1. thermal ALD of MoSi2 on Si-terminated hexagonal MoSi2(10-11) by sequential exposure to MoO2Br2, Si2Cl6 and H2, doses: 10 Pa for 2 s then 100 Pa for 10 s then 100 Pa for 10 s, with 5 s purges: a mean-field microkinetic model on RPBE//rev-vdW-DF2 (worse than guessing on published processes) (remark: this model missed its lab check; some by-products' volatility is assumed; saturation is unsure, as dense layers rebuild the surface; no growth of MoSi2, with solid SiO2 favoured; that may be false, as this functional puts deposition too far uphill) net Mo growth per cycle at 400 °C 0.00 atoms/nm², net Si growth per cycle at 400 °C 0.00 atoms/nm²
2. Mo(PhEt)2/purge/H2/purge sequence for thermal Mo ALD on Mo(321), doses: 10 Pa for 2 s then 100 Pa for 10 s, with 5 s purges, PhEt: ethylbenzene: a mean-field microkinetic model on r2SCAN+rVV10//rev-vdW-DF2 (worse than guessing on published processes) (remark: this model missed its lab check; every site acts as a step edge in the model; the precursor already loosens a ligand as it lands; the model has no sink for the precursor's carbon, so any that stays limits growth; saturation is unsure, as dense layers rebuild the surface; no growth of Mo, with solid MoC favoured; that may be false, as this functional puts deposition too far uphill; the lack of growth may be false, as a ligand can't leave in the model) net Mo growth per cycle at 100 °C 0.00 atoms/nm²